Relaxed structures from a DFT study of an O vacancy near the interface of SiO2 on Si(111)

They can include metastable forms and reference structures, such as a clean host or a free molecule. Learned potentials proposed many of the starting structures, and made any amorphous part.

A periodic cell (H12O169Si364, charge +1, net moment 1 μB), relaxed in HSE06:
545
Lattice="11.5491 13.3358 0 -11.5491 13.3358 0 -0.2515 0.7446 30.4363" pbc="T T T"
Si -1.77 23.666 0.397
Si -1.993 3.607 0.564
Si 5.662 10.34 0.647
Si -3.9 13.583 0.624
Si 1.993 3.444 0.727
Si 0.06 6.889 0.727
Si 3.774 6.926 0.722
Si -5.876 10.341 0.749
Si -1.928 10.256 0.681
Si 1.898 10.278 0.731
Si 7.626 13.547 0.666
Si -0.088 13.61 0.741
Si 0.012 20.212 0.722
Si 1.935 23.624 0.726
Si -0.1 0.309 0.755
Si -7.739 13.726 0.78
Si 3.758 13.73 0.773
Si 1.994 16.82 0.791
Si -5.806 16.936 0.804
Si 5.707 16.927 0.842
Si -3.788 20.21 0.762
Si 3.778 20.273 0.757
Si -3.909 6.85 0.866
Si -1.917 16.941 0.979
Si 7.729 9.216 1.163
Si -3.907 9.16 1.387
Si -9.67 12.533 1.445
Si 9.57 12.455 1.437
Si 7.677 15.797 1.429
Si 0.004 22.477 1.405
Si -0.054 2.532 1.46
Si 1.929 5.709 1.486
Si -1.91 5.797 1.477
Si -0.013 9.131 1.48
Si -7.734 9.157 1.546
Si 3.813 9.15 1.501
Si -5.827 12.549 1.504
Si -1.997 12.472 1.476
Si 1.868 12.51 1.476
Si 5.679 12.53 1.482
Si -3.873 15.793 1.483
Si 1.909 19.081 1.494
Si -5.8 19.188 1.465
Si 0.01 15.805 1.569
Si 5.686 19.148 1.593
Si -1.894 19.169 1.639
Si -7.675 15.847 1.73
Si 3.854 15.831 1.766
Si 7.69 9.183 3.64
Si -0.051 2.501 3.831
Si -1.939 5.797 3.835
Si 1.898 5.768 3.845
Si -0.042 9.138 3.832
Si 3.814 9.149 3.845
Si -3.9 9.155 3.778
Si -9.673 12.507 3.816
Si -1.987 12.48 3.835
Si 1.871 12.491 3.843
Si 5.706 12.5 3.841
Si 9.571 12.455 3.803
Si -3.892 15.797 3.849
Si 7.672 15.803 3.808
Si -5.808 19.172 3.826
Si -0.047 22.489 3.785
Si -7.744 9.155 3.884
Si -5.827 12.513 3.863
Si -0.014 15.804 3.915
Si 1.887 19.121 3.858
Si 5.705 19.154 3.922
Si -7.723 15.831 4.025
Si -1.931 19.168 3.953
Si 3.82 15.816 4.057
Si -3.882 4.697 4.604
Si -1.979 8.035 4.597
Si 1.886 8.014 4.594
Si -5.807 8.056 4.643
Si 5.779 8.071 4.556
Si -7.756 11.392 4.633
Si -3.907 11.365 4.613
Si -0.055 11.367 4.61
Si 3.791 11.374 4.633
Si 7.641 11.357 4.569
Si -1.966 14.697 4.638
Si 9.587 14.688 4.594
Si -3.89 18.039 4.61
Si -1.981 21.422 4.604
Si 1.868 21.364 4.6
Si -0.043 24.707 4.591
Si -0.034 4.7 4.654
Si 3.833 4.737 4.683
Si -9.689 14.711 4.655
Si -5.795 14.701 4.711
Si 1.881 14.678 4.725
Si 5.771 14.696 4.681
Si -0.02 18.028 4.688
Si 3.797 18.055 4.726
Si 1.879 8.027 6.949
Si 5.754 8.059 6.934
Si 7.648 11.357 6.943
Si -3.888 4.705 6.961
Si -0.043 4.703 6.997
Si 3.815 4.723 7.018
Si -1.98 8.036 6.968
Si -5.815 8.052 6.996
Si -7.759 11.383 6.995
Si -3.903 11.362 6.974
Si -0.061 11.368 6.968
Si 3.793 11.372 6.992
Si -9.69 14.701 7.013
Si -5.814 14.696 7.045
Si -1.978 14.699 6.994
Si 5.748 14.693 7.023
Si 9.576 14.693 6.961
Si -3.899 18.048 6.966
Si -0.035 18.041 7.025
Si -1.982 21.405 6.973
Si 1.867 21.373 6.958
Si -0.056 24.708 6.955
Si 1.87 14.685 7.066
Si 3.797 18.05 7.053
Si -1.974 3.586 7.745
Si 3.819 6.953 7.74
Si 1.859 10.246 7.742
Si 1.858 23.591 7.748
Si -0.066 0.246 7.779
Si 1.882 3.599 7.772
Si -3.898 6.925 7.773
Si -0.045 6.933 7.755
Si -5.829 10.273 7.777
Si -1.978 10.256 7.765
Si 5.728 10.265 7.758
Si -7.757 13.598 7.805
Si -3.892 13.573 7.785
Si -0.071 13.575 7.798
Si 3.814 13.586 7.81
Si 7.666 13.568 7.763
Si -5.808 16.935 7.771
Si -1.98 16.933 7.753
Si 1.877 16.924 7.813
Si 5.745 16.931 7.76
Si -3.898 20.274 7.759
Si -0.054 20.28 7.759
Si 3.798 20.284 7.77
Si -1.976 23.614 7.773
Si -1.981 3.594 10.094
Si 1.873 3.598 10.12
Si -3.907 6.928 10.137
Si -0.043 6.931 10.113
Si 3.8 6.938 10.092
Si 1.845 10.238 10.097
Si -5.833 10.27 10.134
Si -1.981 10.26 10.13
Si 5.721 10.264 10.12
Si -11.629 13.58 10.14
Si -3.909 13.572 10.131
Si 7.648 13.57 10.118
Si -5.808 16.933 10.111
Si -1.986 16.94 10.101
Si 5.746 16.931 10.102
Si -3.911 20.275 10.127
Si -0.047 20.28 10.117
Si 3.795 20.275 10.116
Si -1.98 23.61 10.137
Si 1.843 23.583 10.105
Si -7.764 13.598 10.167
Si -0.085 13.575 10.15
Si 3.799 13.591 10.169
Si 1.87 16.933 10.153
Si -0.066 2.484 10.875
Si -1.965 5.821 10.88
Si 1.887 5.819 10.902
Si -0.072 9.137 10.939
Si -7.772 9.161 10.882
Si -3.903 9.159 10.915
Si 3.783 9.154 10.871
Si -9.701 12.458 10.897
Si -5.834 12.48 10.946
Si 1.852 12.451 10.882
Si 5.729 12.474 10.94
Si -3.89 15.799 10.879
Si -0.076 15.817 10.88
Si 3.822 15.847 10.892
Si 7.661 15.796 10.877
Si -7.737 15.851 10.893
Si 5.706 19.143 10.904
Si -5.847 19.15 10.895
Si -1.971 19.171 10.878
Si 1.88 19.165 10.914
Si -3.9 22.501 10.915
Si -0.073 22.484 10.948
Si -2.01 12.47 10.96
Si 9.546 12.481 10.967
Si -0.07 2.485 13.219
Si -1.955 5.824 13.229
Si 3.767 9.15 13.213
Si -9.718 12.443 13.244
Si 1.832 12.435 13.224
Si -3.882 15.794 13.222
Si -0.077 15.82 13.217
Si 7.667 15.793 13.224
Si -7.73 15.877 13.238
Si 3.829 15.875 13.234
Si -1.961 19.177 13.224
Si 3.764 22.497 13.223
Si 1.888 5.814 13.269
Si -0.095 9.125 13.314
Si -3.907 9.161 13.276
Si -5.846 12.481 13.313
Si -2.044 12.477 13.329
Si 5.712 12.478 13.306
Si 9.511 12.485 13.34
Si -5.868 19.138 13.25
Si 5.692 19.132 13.263
Si 1.888 19.17 13.273
Si -3.905 22.503 13.277
Si -0.095 22.474 13.328
Si 1.894 14.703 13.815
Si -3.88 4.692 13.919
Si -5.854 8.044 13.944
Si 5.701 8.044 13.946
Si -9.658 14.706 13.85
Si -3.892 18.038 13.885
Si -0.039 4.697 14.024
Si 1.871 8.033 14.05
Si 3.767 11.353 14.023
Si -5.828 14.739 14.013
Si 5.727 14.732 14.021
Si -0.04 18.044 13.993
Si -2.032 8.006 14.124
Si -7.787 11.358 14.05
Si -0.119 11.361 14.06
Si -1.971 14.715 14.098
Si 9.583 14.725 14.1
Si -2.032 21.357 14.138
Si 1.872 21.389 14.071
Si -0.116 24.707 14.085
Si -3.957 11.346 14.185
Si 7.599 11.351 14.191
Si -7.773 18.061 14.187
Si 3.774 18.065 14.175
Si -9.625 14.679 16.136
Si 1.926 14.675 16.092
Si -3.885 18.01 16.185
Si 7.682 17.992 16.231
Si -5.873 8.042 16.259
Si 5.692 8.038 16.264
Si -0.012 18.05 16.331
Si -0.016 4.698 16.377
Si 1.871 8.033 16.406
Si -0.195 11.348 16.416
Si 3.718 11.338 16.369
Si -7.832 11.35 16.405
Si 5.718 14.739 16.365
Si -5.834 14.752 16.352
Si 1.875 21.406 16.432
Si -0.19 24.702 16.447
Si -2.08 7.937 16.519
Si -1.949 14.735 16.485
Si 9.604 14.745 16.486
Si -2.07 21.295 16.539
Si -4.013 11.319 16.604
Si 7.543 11.324 16.612
Si -7.779 18.063 16.641
Si 3.762 18.069 16.617
Si -7.747 13.597 17.039
Si 0.07 13.609 17.029
Si 3.793 13.582 17.013
Si -4.112 6.788 17.137
Si 1.743 10.271 17.105
Si -11.489 13.627 17.07
Si -3.947 13.634 17.148
Si 1.81 16.775 17.126
Si -5.739 16.979 17.149
Si -1.957 17.029 17.12
Si 5.791 16.975 17.139
Si -4.087 20.124 17.143
Si -0.035 20.262 17.149
Si 1.817 3.437 17.182
Si -1.944 3.675 17.219
Si -0.048 6.916 17.167
Si 7.622 13.636 17.16
Si 1.741 23.641 17.176
Si 3.847 7.051 17.299
Si -2.076 10.148 17.315
Si -6.007 10.153 17.28
Si 5.543 10.158 17.262
Si 3.838 20.388 17.306
Si -2.066 23.509 17.354
H 3.73 13.628 18.491
H -7.797 13.66 18.519
O 0.583 13.754 18.6
O -4.66 6.471 18.686
O 1.584 10.306 18.736
O -11.04 13.794 18.66
O 1.522 16.306 18.7
O 6.13 17.213 18.747
O -1.9 17.321 18.74
O -4.586 19.782 18.702
O 1.549 2.961 18.765
O -4.162 13.836 18.772
O 7.486 13.851 18.788
O -5.359 17.202 18.75
O 1.573 23.726 18.814
O -1.838 3.893 18.861
O 4.128 7.454 18.9
O -6.327 9.844 18.892
O 5.221 9.866 18.876
O 4.106 20.78 18.913
O -2.035 9.914 18.964
O -2.002 23.337 19.012
Si 0.172 6.795 19.495
Si 1.212 14.935 19.508
Si 0.139 20.187 19.476
Si -10.365 14.942 19.577
Si -4.95 18.496 19.645
Si 6.547 18.513 19.625
H 1.23 5.821 19.844
Si 4.509 8.747 19.835
Si -7.044 8.728 19.852
H 1.155 19.199 19.905
O -1.35 19.67 19.97
O -1.271 6.227 20.063
O 0.595 8.253 20.118
O -3.618 11.633 20.065
Si -3.559 13.237 20.124
Si -2.018 18.186 20.1
O 0.563 21.645 20.102
Si -2.047 4.799 20.196
Si 1.576 9.551 20.154
O 7.979 11.697 20.184
Si 8.015 13.303 20.189
Si 1.572 22.914 20.206
O -2.036 13.724 20.284
O -9.06 14.361 20.338
O 2.548 14.431 20.264
O -3.635 4.925 20.439
Si -2.686 10.353 20.377
Si -2.655 23.732 20.437
O 3.113 9.205 20.504
O 9.518 13.803 20.452
O -3.591 18.228 20.491
O 3.11 22.543 20.52
O -6.228 18.718 20.629
O 0.127 15.17 20.669
O 5.305 18.706 20.658
O 0.125 1.884 20.764
O -6.063 8.483 21.14
O 5.494 8.521 21.122
O -3.613 9.237 21.08
O -3.591 22.592 21.084
O -1.182 17.44 21.239
O 1.067 10.603 21.26
O -1.545 10.699 21.445
O -4.392 13.741 21.378
O 7.113 13.868 21.363
Si -0.937 14.181 21.364
O 1.081 23.902 21.401
O -1.498 4.086 21.518
Si 10.647 14.221 21.505
O -1.523 24.031 21.548
O -6.844 14.633 21.6
O 4.702 14.825 21.616
Si 3.1 14.839 21.716
Si -8.434 14.72 21.772
O -0.195 12.874 21.931
Si 6.652 9.204 22.039
Si -0.168 11.265 22.04
O -0.161 26.216 22.025
Si -4.895 9.152 22.062
O 2.565 16.32 22.119
Si -0.154 24.608 22.143
O -8.867 16.21 22.233
Si -6.426 18.857 22.227
Si 5.176 18.841 22.261
Si -5.524 14.18 22.395
Si 5.987 14.275 22.398
O -1.585 15.122 22.515
O 1.275 6.622 22.578
O -5.343 10.603 22.632
O 6.25 10.683 22.563
Si -1.154 16.687 22.649
O 1.404 20.281 22.57
O -4.934 6.081 22.689
O 3.841 6.407 22.703
O -5.03 19.501 22.685
O 3.928 19.778 22.724
O 10.084 15.097 22.755
Si -1.142 3.359 22.891
H 0.461 6.966 22.944
O -8.97 13.716 22.949
O 2.589 13.812 22.868
H 0.55 20.512 22.935
O -6.477 17.433 22.988
O 5.072 17.446 23.071
O 0.395 3.566 23.234
O 5.56 13.034 23.308
O -4.931 15.37 23.291
O 0.28 16.777 23.344
O -5.941 12.991 23.377
O 6.603 15.38 23.386
O -4.504 8.398 23.462
Si 1.868 16.755 23.521
O -4.559 21.814 23.466
Si 1.931 3.375 23.579
Si 2.483 6.278 23.598
O -0.054 10.872 23.589
O -2.174 17.492 23.567
Si 2.544 19.712 23.567
O -0.074 24.273 23.748
Si -5.561 11.54 23.922
Si 5.985 11.6 23.859
Si -4.557 6.886 24.021
O 2.33 18.192 24.022
Si -4.638 20.301 24.011
O -1.899 4.01 24.142
O 2.486 4.758 24.144
Si -5.613 16.599 24.057
Si 5.958 16.634 24.146
Si 2.219 14.093 24.427
Si -9.324 14.002 24.504
O -3.148 6.338 24.633
O -3.22 19.725 24.557
O 0.698 13.672 24.712
O -9.43 15.584 24.73
O 2.298 15.687 24.655
O -6.826 11.071 24.827
O 4.76 11.094 24.766
O -4.445 17.443 24.764
O 7.178 17.428 24.812
Si -2.988 18.125 24.762
O 2.281 7.16 24.948
O -4.254 11.66 24.88
O 7.276 11.737 24.85
H 9.809 13.009 24.931
H -1.74 13.156 24.926
O -10.784 13.385 24.883
Si 0.662 10.639 25.005
O 2.244 10.928 24.976
O 2.453 20.521 24.98
Si -2.943 4.775 25.071
O 5.781 19.942 25.084
O -5.81 20.037 25.111
Si 0.666 23.892 25.109
O -6.608 16.074 25.222
O 2.178 24.334 25.243
O 0.534 9.078 25.346
O 0.604 22.326 25.34
O 3.256 13.292 25.374
O 4.991 16.198 25.361
O -8.23 13.298 25.455
Si 3.506 11.705 25.579
Si -8.004 11.717 25.714
Si -0.487 13.148 25.679
Si -0.534 26.401 25.74
Si 1.423 7.947 26.069
O -0.022 11.634 26.086
O -2.213 17.837 26.138
Si 1.568 21.247 26.1
Si 7.493 11.865 26.447
O -0.219 24.779 26.366
Si -4.003 11.929 26.457
O -2.496 4.653 26.621
Si -5.903 19.489 26.638
Si 5.737 19.576 26.666
O -4.033 13.492 26.839
Si -6.608 16.439 26.801
O -2.652 24.445 26.782
O 0.316 7.12 26.938
O -2.599 11.266 26.901
O 7.531 13.405 26.923
Si 5.073 16.561 26.932
O -5.967 17.91 26.911
O -0.673 14.101 26.968
O 0.497 20.399 26.977
O 10.83 13.919 27.059
O 5.788 18.013 27.06
O -4.499 6.988 27.185
O 2.454 8.56 27.154
O 3.785 11.466 27.157
O 2.541 21.956 27.176
O 4.332 6.753 27.319
O 6.391 11.061 27.262
O -5.166 11.211 27.28
O -7.743 11.483 27.285
O -4.534 19.991 27.288
O 4.383 20.127 27.323
O -3.29 15.864 27.511
O -8.061 16.494 27.47
O -5.79 15.311 27.609
O 3.63 16.642 27.619
Si -2.324 17.128 27.58
O -2.041 20.474 27.622
O 5.901 15.391 27.67
O 8.46 15.709 27.724
O -0.727 22.661 27.693
Si -1.371 24.103 27.657
O -0.654 3.136 27.777
O -0.912 9.353 27.822
Si -2.176 3.688 27.877
Si -4.325 14.7 27.869
O 1.422 15.331 27.906
Si 3.709 8.046 28.029
Si 4.993 10.793 27.997
Si 7.292 14.64 27.951
O -10.067 14.999 27.992
O -0.887 16.561 28.041
Si -0.603 21.055 27.976
Si -0.109 1.659 28.116
O -2.074 7.027 28.124
Si -0.638 7.765 28.085
O -6.633 9.226 28.097
O 4.824 9.2 28.07
Si -2.233 10.25 28.103
Si -6.483 10.826 28.075
Si -0.154 15.106 28.112
Si 3.792 21.419 28.062
Si -3.57 7.606 28.314
O -3.471 9.214 28.25
Si -3.33 19.809 28.31
O -2.949 18.249 28.588
Si -8.908 15.89 28.689
Si 2.628 16.032 28.713
O -1.6 24.616 29.168
O -2.366 4.362 29.337
O -4.177 14.241 29.407
O 0.037 7.581 29.53
O 3.298 7.664 29.527
O -2.084 11.088 29.469
O 5.081 11.376 29.487
O 7.327 14.098 29.461
O -0.444 14.418 29.537
O -0.216 20.826 29.507
O -0.561 1.119 29.551
O 1.988 3.764 29.566
O -6.386 11.358 29.576
O -8.04 14.871 29.606
O 3.378 14.901 29.609
O 2.011 17.235 29.622
O -3.769 20.626 29.608
O 3.35 21.036 29.551
O -4.265 7.222 29.7
H 1.65 11.013 29.675
H 1.735 24.342 29.668
H -6.17 17.615 29.754
H 5.302 17.677 29.797
